transition-state theory on r2SCAN+rVV10 run on hydrogenated amorphous silicon carbonitride (SiCN:H) with 39% H (modelled as Si36N22C28H54), reaction Si-N + H2O → Si-OH + H-N of one molecule with one Si-N bond, at one 1.72 Å bond picked as typical, with the attacked Si bonded to 4 N, and the leaving N to 3 Si at angles of 120° and 127° to the bond (remark: not checked against measurements; the glass is a bond-switching model; other bonds change too; the attacked bond doesn't fully break; no tunnelling or back reaction) finished: log10 of the pre-exponential factor in s⁻¹ at 25 °C, including the zero-point contribution = 11.9, log10 of the reaction rate constant k in s⁻¹ at 400 °C, starting from the molecular precursor state beside the bond = -2.6, log₁₀ k_eff (effective rate per bond in s⁻¹, equilibrium with 1 bar gas, 400 °C) = -6.2, log10 of the pre-exponential factor in s⁻¹ at 400 °C, including the zero-point contribution = 11.0, log10 of the reaction rate constant k in s⁻¹ at 900 °C, starting from the molecular precursor state beside the bond = 2.8, log₁₀ k_eff (effective rate per bond in s⁻¹, equilibrium with 1 bar gas, 900 °C) = -1.6
transition-state theory on r2SCAN+rVV10 run on porous organosilica glass (SiCOH) with Me/Si = 2/3 (simulation cell: Si27C18O45H54), reaction Si-CH3 + H2 → Si-H + CH4 of one molecule with one Si-CH3 bond, a single 1.84 Å bond, picked for its low TS energy, between the attacked Si (bound to 3 O, 1 C) and the leaving C (bound to 3 H, 1 Si, angles to the bond 109°, 111°, 112°) (remark: not checked against measurements; the glass is a bond-switching model; other bonds change too; no tunnelling or back reaction) finished: log10 of the pre-exponential factor in s⁻¹ at 900 °C, including the zero-point contribution = 8.9